Calculated properties

Q: What does SevenNet-l3i5 (machine-learned potential) give for rhombohedral LuScO$_2$ in R$\bar{3}$m, no. 166?
A: The shear modulus (Hill average) is 43.18 GPa, the Young's modulus (Hill average) is 112.9 GPa, the elastic constant C11 is 170.4 GPa, the elastic constant C12 is 71.09 GPa, the elastic constant C13 is 64.98 GPa and the elastic constant C33 is 142.1 GPa.

Task: estimate the PET-OMat-S+D3(BJ) (machine-learned potential) result for monoclinic InGa$_3$TeSe$_3$ in Cm, no. 8.
Answer: shear modulus (Hill average) 16.42 GPa, Young's modulus (Hill average) 41.15 GPa and Poisson's ratio (Hill average) 0.253

Q: What does PET-OMAD-S (machine-learned potential) give for cubic HfRuIrIn in F$\bar{4}$3m, no. 216?
A: The shear modulus (Hill average) is 102.6 GPa, the Young's modulus (Hill average) is 263.6 GPa, the elastic constant C11 is 317.7 GPa, the elastic constant C12 is 146.8 GPa, the elastic constant C44 is 116.0 GPa and the Poisson's ratio (Hill average) is 0.284.

Q: What does PET-OMat-S (machine-learned potential) give for tetragonal In$_5$AlP$_6$ in P$\bar{4}$m2, no. 115?
A: The shear modulus (Hill average) is 33.47 GPa, the Young's modulus (Hill average) is 85.06 GPa, the elastic constant C11 is 113.3 GPa, the elastic constant C12 is 25.12 GPa, the elastic constant C13 is 47.20 GPa and the elastic constant C33 is 91.04 GPa.

Task: estimate the PET-OMAD-S (machine-learned potential) result for orthorhombic ScZrZn$_2$ in Amm2, no. 38.
Answer: shear modulus (Hill average) 34.59 GPa, Young's modulus (Hill average) 91.44 GPa, Poisson's ratio (Hill average) 0.322, longitudinal speed of sound in a polycrystal 4.656 km/s, transverse speed of sound in a polycrystal 2.386 km/s and elastic Debye temperature 302.3 K

Q: What does DFT (PBEsol) give for MgGa2S3Te in P1?
A: The shear modulus (Hill average) is 19.25 GPa, the Young's modulus (Hill average) is 49.39 GPa, the highest zone-centre vibration of the computed cell is 348.9 cm⁻¹, the Poisson's ratio (Hill average) is 0.283, the longitudinal speed of sound in a polycrystal is 4.092 km/s and the transverse speed of sound in a polycrystal is 2.251 km/s.

Q: What does PET-OMat-S (machine-learned potential) give for RbNaCu2Se2 in P-3m1?
A: The shear modulus (Hill average) is 20.45 GPa, the Young's modulus (Hill average) is 51.75 GPa, the elastic constant C11 is 100.5 GPa, the elastic constant C12 is 35.49 GPa, the elastic constant C13 is 16.73 GPa and the elastic constant C33 is 37.89 GPa.

Q: What does PET-OMat-S (machine-learned potential) give for rhombohedral Sc$_6$GaN$_7$ in R$\bar{3}$, no. 148?
A: The shear modulus (Hill average) is 130.2 GPa, the Young's modulus (Hill average) is 318.9 GPa, the elastic constant C11 is 379.6 GPa, the elastic constant C12 is 106.1 GPa, the elastic constant C13 is 91.89 GPa and the elastic constant C33 is 396.5 GPa.

Task: estimate the DFT (PBEsol) result for tetragonal Fr$_2$AsOCl$_5$ in I4mm, no. 107.
Answer: shear modulus (Hill average) 5.60 GPa, Young's modulus (Hill average) 14.42 GPa, elastic constant C11 17.94 GPa, elastic constant C12 5.57 GPa, elastic constant C13 9.13 GPa and elastic constant C33 19.77 GPa

Q: What does Stillinger-Weber (force field) give for rhombohedral Hg$_4$ZnSe$_2$Te$_3$ in R3m, no. 160?
A: The shear modulus (Hill average) is 16.56 GPa, the Young's modulus (Hill average) is 44.55 GPa, the elastic constant C11 is 69.63 GPa, the elastic constant C12 is 36.57 GPa, the elastic constant C13 is 35.24 GPa and the elastic constant C33 is 79.01 GPa.

Task: estimate the PET-OMat-S (machine-learned potential) result for AgMnInSe3 in P1.
Answer: shear modulus (Hill average) 12.09 GPa, Young's modulus (Hill average) 33.28 GPa, highest zone-centre vibration of the computed cell 217.8 cm⁻¹, Poisson's ratio (Hill average) 0.376, longitudinal speed of sound in a polycrystal 3.445 km/s and transverse speed of sound in a polycrystal 1.534 km/s

Task: estimate the DFT (PBEsol) result for monoclinic In$_2$AlGaP$_2$Sb$_2$ in Cm, no. 8.
Answer: shear modulus (Hill average) 30.96 GPa, Young's modulus (Hill average) 79.10 GPa, highest zone-centre vibration of the computed cell 367.7 cm⁻¹, energy of mixing from InAlPSb and InGaPSb in the Cm structure -6.328 meV/atom, Poisson's ratio (Hill average) 0.278 and Vickers hardness (empirical estimate) 4.674 GPa

Task: estimate the DFT (PBEsol) result for LuMn2Sb2 in P-3m1.
Answer: shear modulus (Hill average) 25.60 GPa, Young's modulus (Hill average) 68.10 GPa, largest spin moment on one atom 3.348 μB, Poisson's ratio (Hill average) 0.330, longitudinal speed of sound in a polycrystal 3.564 km/s and transverse speed of sound in a polycrystal 1.794 km/s

Task: estimate the PET-OMAD-S (machine-learned potential) result for tetragonal Cs$_2$MgPbS$_4$ in I$\bar{4}$2m, no. 121.
Answer: shear modulus (Hill average) 12.30 GPa, Young's modulus (Hill average) 30.92 GPa, elastic constant C11 40.23 GPa, elastic constant C12 7.14 GPa, elastic constant C13 5.79 GPa and elastic constant C33 81.52 GPa

Task: estimate the DFT (PBEsol) result for orthorhombic Ba$_4$PCl$_5$ in Immm, no. 71.
Answer: shear modulus (Hill average) 12.97 GPa, Young's modulus (Hill average) 33.62 GPa, Poisson's ratio (Hill average) 0.296, longitudinal speed of sound in a polycrystal 3.505 km/s and transverse speed of sound in a polycrystal 1.886 km/s

Task: estimate the PET-OMat-S (machine-learned potential) result for orthorhombic In$_2$Ga$_2$P$_3$Sb in Cmm2, no. 35.
Answer: shear modulus (Hill average) 31.80 GPa, Young's modulus (Hill average) 80.48 GPa, Poisson's ratio (Hill average) 0.265, Vickers hardness (empirical estimate) 4.802 GPa, longitudinal speed of sound in a polycrystal 4.604 km/s and transverse speed of sound in a polycrystal 2.602 km/s

Q: What does r2SCAN meta-GGA give for MgCo3Mn6O16 in P3m1 (remark: not the ground state)?
A: The shear modulus (Hill average) is 73.65 GPa, the Young's modulus (Hill average) is 193.5 GPa, the highest zone-centre vibration of the computed cell is 708.5 cm⁻¹, the largest spin moment on one atom is 2.689 μB, the energy of mixing from Mg2Mn3O8 and Co2Mn3O8 in the P63mc structure is -5.556 meV/atom and the Poisson's ratio (Hill average) is 0.314.

Task: estimate the PET-MAD-S 1.6 (machine-learned potential) result for tetragonal Y$_2$CdCu in P4/mmm, no. 123.
Answer: shear modulus (Hill average) 35.02 GPa, Young's modulus (Hill average) 88.48 GPa, elastic constant C11 114.8 GPa, elastic constant C12 27.81 GPa, elastic constant C13 44.24 GPa and elastic constant C33 98.60 GPa

Q: What does PET-MAD-S 1.6 (machine-learned potential) give for monoclinic Ba$_2$Ga$_4$Se$_3$STe$_4$ in Pm, no. 6?
A: The shear modulus (Hill average) is 15.60 GPa, the Young's modulus (Hill average) is 39.21 GPa, the highest zone-centre vibration of the computed cell is 333.6 cm⁻¹, the energy of mixing from BaGa2Se2Te2 and BaGa2S2Te2 in the Cccm structure is 0.274 meV/atom, the Poisson's ratio (Hill average) is 0.257 and the longitudinal speed of sound in a polycrystal is 3.126 km/s.

Task: estimate the SevenNet-0 (machine-learned potential) result for Sr2O5I in C2.
Answer: shear modulus (Hill average) 22.34 GPa, Young's modulus (Hill average) 59.50 GPa, Poisson's ratio (Hill average) 0.332, longitudinal speed of sound in a polycrystal 4.584 km/s, transverse speed of sound in a polycrystal 2.301 km/s and elastic Debye temperature 289.0 K

Task: estimate the SevenNet-0 (machine-learned potential) result for trigonal RbHgAlF$_6$ in P312, no. 149.
Answer: shear modulus (Hill average) 10.95 GPa, Young's modulus (Hill average) 28.84 GPa, elastic constant C11 60.78 GPa, elastic constant C12 39.72 GPa, elastic constant C13 11.41 GPa and elastic constant C33 26.08 GPa

Q: What does PET-OMat-S (machine-learned potential) give for tetragonal Ti$_2$VSn in P4/mmm, no. 123?
A: The shear modulus (Hill average) is 49.28 GPa, the Young's modulus (Hill average) is 129.4 GPa, the elastic constant C11 is 152.5 GPa, the elastic constant C12 is 106.3 GPa, the elastic constant C13 is 84.11 GPa and the elastic constant C33 is 183.7 GPa.

Task: estimate the DFT (PBEsol) result for monoclinic LaNbSe$_4$ in P2/c, no. 13.
Answer: shear modulus (Hill average) 17.97 GPa, Young's modulus (Hill average) 49.06 GPa, Poisson's ratio (Hill average) 0.365, longitudinal speed of sound in a polycrystal 3.792 km/s and transverse speed of sound in a polycrystal 1.750 km/s

Q: What does PET-MAD-S 1.6+D3(BJ) (machine-learned potential) give for cubic Rb$_2$Pt in Fm$\bar{3}$m, no. 225?
A: The shear modulus (Hill average) is 6.72 GPa, the Young's modulus (Hill average) is 17.95 GPa, the elastic constant C11 is 31.07 GPa, the elastic constant C12 is 11.65 GPa, the elastic constant C44 is 5.24 GPa and the Poisson's ratio (Hill average) is 0.335.